1. MnFe2Pt2Ni5 (space group P4/mmm): vdW-DF2 density of states within about 0.4 eV of the Fermi energy 1.375 states/eV per atom, electron spin polarization in an energy window around E_F -13.41 %, highest spin magnetic moment among all atomic sites 2.572 μB
2. RhIn5 (space group Pmma): r2SCAN+SOC density of states within about 0.4 eV of the Fermi energy 0.340 states/eV per atom
3. TiPtCu4 (space group F-43m): HISS density of states within about 0.4 eV of the Fermi energy 0.305 states/eV per atom
4. La2Ag3Zn4In (space group P-4m2): DFT-r2SCAN density of states within about 0.4 eV of the Fermi energy 0.651 states/eV per atom
5. SrMg6Sn2 (space group P4/mmm), Bi_{Sn} defect, 1 of 8 replaced: DFT-PBEsol (remark: doubtful) density of states within about 0.4 eV of the Fermi energy 0.385 states/eV per atom
6. Ge6C (space group R3m), neutral C_{i} defect, calculated in a cell of 42 atoms: DFT-PBEsol density of states within about 0.4 eV of the Fermi energy 0.120 states/eV per atom
7. NiAu3As8 (space group R-3): DFT-PBEsol density of states within about 0.4 eV of the Fermi energy 0.410 states/eV per atom
8. Sr3AuIn3Ge2 (space group P31m), neutral In-on-Ge antisite, 27-atom cell: EV93 density of states within about 0.4 eV of the Fermi energy 0.315 states/eV per atom
9. FePt2Mn (space group Cmmm): DFT-r2SCAN density of states within about 0.4 eV of the Fermi energy 0.526 states/eV per atom, electron spin polarization in an energy window around E_F -49.63 %, polycrystalline shear modulus in the Voigt-Reuss-Hill approximation 71.24 GPa, Hill-averaged Young's modulus 190.6 GPa, highest spin magnetic moment among all atomic sites 4.095 μB, ν_VRH 0.338
10. HfZrGa2 (space group C2), neutral Ga vacancy (next to 2 Ga, 5 Hf and 2 Zr), 32-atom cell: DFT (LDA) density of states within about 0.4 eV of the Fermi energy 0.687 states/eV per atom
11. Na2NbF6 (space group P42/mnm): DFT-r2SCAN density of states within about 0.4 eV of the Fermi energy 0.860 states/eV per atom
12. Ca5NbN4F2 (space group Amm2): DFT-HSE06 density of states within about 0.4 eV of the Fermi energy 0.181 states/eV per atom
13. HfV2H4 (space group I41/a), Ni_{V} defect, dopant: Ni, 12.5%: DFT-HSE06 density of states within about 0.4 eV of the Fermi energy 0.246 states/eV per atom
14. Y3O (space group P6322): DFT-HSE06 density of states within about 0.4 eV of the Fermi energy 0.935 states/eV per atom
15. La2Rh4GaAs3 (space group C222), Ni_{Rh} defect (site 2 of 3), 1 of 12 replaced: DFT-HSE06 density of states within about 0.4 eV of the Fermi energy 0.455 states/eV per atom
16. HfMn4Al (space group F-43m), Fe_{Mn} defect, 1 of 16 replaced: DFT-PBEsol density of states within about 0.4 eV of the Fermi energy 1.181 states/eV per atom, electron spin polarization in an energy window around E_F 18.82 %, highest spin magnetic moment among all atomic sites 1.341 μB